Computed values

formula & case & functional & remark & result \\
\hline
bare SnO2(110) in the rutile structure & ordered monolayer of the alcohol C10H5F17O (R-OH → RO* + H*, R = 1H,1H,2H,2H-perfluorodecyl, H* on a surface anion) & BEEF-vdW on rev-vdW-DF2 geometries & this kind of calculation missed its lab check; sensitive to the slab's thickness & grafting density giving the lowest per-molecule energy (of 1.86, 2.33 and 3.11) 1.86 molecules/nm² \\
bare (10-10) surface of GaN & ordered monolayer of the carboxylic acid C7HF5O2 (R-COOH → RCOO* + H*, R = pentafluorophenyl, H* on a surface anion) & rev-vdW-DF2 & this kind of calculation missed its lab check & grafting density giving the lowest per-molecule energy (of 2.43, 3.04 and 4.06) 3.04 molecules/nm² \\
clean Pt(111) & ordered monolayer of the alcohol C4H10O (R-OH → RO* + ½ H2, R = butyl) & r2SCAN+rVV10 on rev-vdW-DF2 geometries & this kind of calculation missed its lab check & grafting density giving the lowest per-molecule energy (of 3.75, 4.28 and 5) 3.75 molecules/nm² \\
bare Al(111) & ordered monolayer of the carboxylic acid C8H8O2 (R-COOH → RCOO* + ½ H2, R = benzyl) & rev-vdW-DF2 & this kind of calculation missed its lab check & grafting density giving the lowest per-molecule energy (of 3.63, 4.15 and 4.84) 3.63 molecules/nm² \\
clean monoclinic HfO2(001) & ordered monolayer of the thiol C6HF5S (R-SH → RS* + H*, R = pentafluorophenyl, H* on a surface anion) & optB88-vdW on rev-vdW-DF2 geometries & this kind of calculation missed its lab check; at one density or more, includes a rearrangement of the surface; at one density or more, the reference surface relaxed to a lower form & grafting density giving the lowest per-molecule energy (of 1.9, 2.53 and 3.79) 1.90 molecules/nm² \\
bare RuAl(110) & ordered monolayer of the carboxylic acid C11H5F17O2 (R-COOH → RCOO* + ½ H2, R = 1H,1H,2H,2H-perfluorodecyl) & rev-vdW-DF2 & this kind of calculation missed its lab check; r2SCAN+rVV10's magnetism here may be an artefact & grafting density giving the lowest per-molecule energy (of 2.28, 2.66 and 3.19) 2.66 molecules/nm² \\
bare (10-10) surface of AlN & ordered monolayer of the carboxylic acid C13H10O2 (R-COOH → RCOO* + H*, R = biphenyl-4-yl, H* on a surface anion) & optB88-vdW on rev-vdW-DF2 geometries & this kind of calculation missed its lab check & grafting density giving the lowest per-molecule energy (of 2.59, 3.24 and 4.32) 3.24 molecules/nm² \\
bare (100) surface of ZrN & ordered monolayer of the phosphonic acid C18H39O3P (R-PO(OH)2 → RPO3H* + ½ H2, R = octadecyl) & BEEF-vdW on rev-vdW-DF2 geometries & this kind of calculation missed its lab check & grafting density giving the lowest per-molecule energy (of 3.18, 3.82 and 4.77) 3.18 molecules/nm² \\
clean Ag(111) & ordered monolayer of the thiol C11H24OS (R-SH → RS* + ½ H2, R = 11-hydroxyundecyl) & optB88-vdW on rev-vdW-DF2 geometries & this kind of calculation missed its lab check; without the metal adatoms that real thiolates bind & grafting density giving the lowest per-molecule energy (of 3.97, 4.63 and 5.56) 4.63 molecules/nm² \\
clean Co(0001) & ordered monolayer of the phosphonic acid C12H24F3O3P (R-PO(OH)2 → RPO3H* + ½ H2, R = 12,12,12-trifluorododecyl) & BEEF-vdW on rev-vdW-DF2 geometries & this kind of calculation missed its lab check & grafting density giving the lowest per-molecule energy (of 3.17, 3.81 and 4.76) 4.76 molecules/nm² \\
clean Rh(111) & ordered monolayer of the sulfonic acid C6H6O3S (R-SO3H → RSO3* + ½ H2, R = phenyl) & r2SCAN+rVV10 on rev-vdW-DF2 geometries & this kind of calculation missed its lab check & grafting density giving the lowest per-molecule energy (of 3.22, 4.02 and 4.6) 4.02 molecules/nm² \\
bare tetragonal SrTiO3(001), TiO2-ended & ordered monolayer of the alcohol C18H38O (R-OH → RO* + H*, R = octadecyl, H* on a surface anion) & rev-vdW-DF2 & this kind of calculation missed its lab check; at one density or more, protons moved, so the layer isn't quite the equation's product & coverage Γ with the lowest energy per adsorbed molecule (3.3 or 4.95) 3.30 molecules/nm² \\
clean monoclinic ZrO2(001) & ordered monolayer of the sulfonic acid C8H18O3S (R-SO3H → RSO3* + H*, R = octyl, H* on a surface anion) & BEEF-vdW on rev-vdW-DF2 geometries & this kind of calculation missed its lab check; at one density or more, includes a rearrangement of the surface & coverage Γ with the lowest energy per adsorbed molecule (2.48 or 3.73) 2.48 molecules/nm² \\
Si(111), with one OH on each top Si atom & ordered monolayer of the silanetriol C4H12O3Si (O-H* + R-Si(OH)3 → O-Si(OH)2R* + H2O, R = butyl) & BEEF-vdW on rev-vdW-DF2 geometries & this kind of calculation missed its lab check; the silanes aren't cross-linked & coverage Γ with the lowest energy per adsorbed molecule (3.13 or 3.91) 3.13 molecules/nm² \\
uncoated beta-Ga2O3(010) & ordered monolayer of the amine C4H11N (R-NH2 → RNH2*, R = butyl) & rev-vdW-DF2 & this kind of calculation missed its lab check; at one density or more, includes a rearrangement of the surface & grafting density giving the lowest per-molecule energy (of 1.46, 2.91 and 4.37) 1.46 molecules/nm² \\
clean Ru(10-10) & ordered monolayer of the thiol C4H10S (R-SH → RS* + ½ H2, R = butyl) & rev-vdW-DF2 & this kind of calculation missed its lab check & coverage Γ with the lowest energy per adsorbed molecule (3.49 or 4.36) 4.36 molecules/nm² \\